{"compound": "ordered Ga0.25Al0.75N", "space_group": "P-43m", "system": "+3.6% [001]/[110] shear strain", "method": "CHGNet 0.3.0 (machine-learned potential)", "ΔE vs. the undeformed cell [meV per atom]": 4.712, "shear stress component [GPa]": 3.776}
{"compound": "Co3Cu4Ti", "space_group": "P3m1", "method": "DFT-PBEsol", "heat of formation [eV atom⁻¹]": 0.11}